ZrSiO4 (Cmmm) by GGA-PBEsol => lowest zone-centre optic mode frequency (negative when imaginary) 133.7 cm-1, orientationally averaged electronic relative permittivity ε_r,∞ 4.588, directionally averaged long-wavelength refractive index 2.142 [measured: ZrSiO4 (zircon): refractive index 1.923 (at 589 nm, birefringent); ZrSiO4 (zircon, I41/amd): electronic permittivity 3.84 (at optical frequencies, approximate)]
CdSiO3 (P21/c), +2% uniaxial strain along [010], other dimensions held by r²SCAN => lowest zone-centre optic mode frequency (negative when imaginary) 36.76 cm-1
TiNbPd8 intermetallic (P4/m) by MACE-MPA-0 (machine-learned potential) => lowest zone-centre optic mode frequency (negative when imaginary) 91.44 cm-1
ordered Si0.5Ge0.25Sn0.25 (Pmm2), (001) in-plane biaxial strain of +4.5%, no out-of-plane cell relaxation by GGA-PBEsol => lowest zone-centre optic mode frequency (negative when imaginary) 83.61 cm-1
FeRh4Zn2Sn intermetallic (P4/mmm) by GGA-PBEsol => lowest zone-centre optic mode frequency (negative when imaginary) 96.04 cm-1
Au3Ag7 intermetallic (C2/m) by EAM (force field) => lowest zone-centre optic mode frequency (negative when imaginary) 51.04 cm-1
C10H7Sb3 (P-1) by r2SCAN+D3(BJ) => lowest zone-centre optic mode frequency (negative when imaginary) 24.07 cm-1
TiAl8 intermetallic (I4/mmm) by PET-OMat-S (machine-learned potential) => lowest zone-centre optic mode frequency (negative when imaginary) 131.0 cm-1
Al3Ga2P2As3 (Cm) by GFN1-xTB (tight binding) => lowest zone-centre optic mode frequency (negative when imaginary) 59.66 cm-1
C3H12GaN (R3m), at 6 GPa by r2SCAN+D3(BJ) => lowest zone-centre optic mode frequency (negative when imaginary) -226.8 cm-1
Rh3Ni5 intermetallic (I-4m2) by MACE-MPA-0 (machine-learned potential) => lowest zone-centre optic mode frequency (negative when imaginary) 121.3 cm-1
MgCd4S2Se3 (R3m) by PET-OMat-S (machine-learned potential) => lowest zone-centre optic mode frequency (negative when imaginary) 25.82 cm-1
Mg5NiIn (P4/mmm) by GGA-PBEsol => lowest zone-centre optic mode frequency (negative when imaginary) 105.8 cm-1
nickel silver tin antimonide (Ni3AgSn2Sb) (Cm) by GGA-PBEsol => lowest zone-centre optic mode frequency (negative when imaginary) 78.56 cm-1
SrCa3Ir2Ag2N2 (Fmmm) by GGA-PBEsol => lowest zone-centre optic mode frequency (negative when imaginary) 21.64 cm-1
gold gallium chloride (AuGaCl4) (I-4) by r²SCAN => lowest zone-centre optic mode frequency (negative when imaginary) -47.54 cm-1
yttrium nickel aluminum germanide (Y2Ni4AlGe3) (P-4m2) by GGA-PBEsol => lowest zone-centre optic mode frequency (negative when imaginary) 84.94 cm-1
rhenium palladium germanide (RePd5Ge) (P4/mmm) by PET-OMat-S (machine-learned potential) => lowest zone-centre optic mode frequency (negative when imaginary) 98.03 cm-1
TaCd12 intermetallic (Im-3) by MACE-MPA-0 (machine-learned potential) => lowest zone-centre optic mode frequency (negative when imaginary) 31.80 cm-1
Mg3BeN2O (P4/mmm) by GGA-PBEsol => lowest zone-centre optic mode frequency (negative when imaginary) 178.0 cm-1
Co4PdPt3 intermetallic (P-6m2) by EAM (force field) => lowest zone-centre optic mode frequency (negative when imaginary) 84.23 cm-1
barium lead gold arsenide (BaPbAu2As2) (P-3m1) by PET-OMat-S (machine-learned potential) => lowest zone-centre optic mode frequency (negative when imaginary) 37.07 cm-1
Hg3Zn4S5Se2 (R3m) by MACE-MPA-0 (machine-learned potential) => lowest zone-centre optic mode frequency (negative when imaginary) 15.04 cm-1
Lu2ScAlO6 (C2/m) by MACE-MPA-0 (machine-learned potential) => lowest zone-centre optic mode frequency (negative when imaginary) -78.20 cm-1